Compound	Space group	System	Theory	Remark	Substitution energy [eV]
strontium diiodide	Pbca	I-site Te (3-fold site), 1 in 16	r2SCAN+D3(BJ)	-	2.33
barium metatitanate	C2221	O-site As (site 5 of 5), 1 in 18	r2SCAN+D3(BJ)-ATM	-	7.62
TiMo5Al2	P-4m2	Al-site Ge, 1 in 8	vdW-DF2	doubtful: it includes the strain energy of another functional's geometry	0.66
monoclinic distrontium silicate	-	Si-site Nb, 1 in 4	r2SCAN+rVV10	-	3.17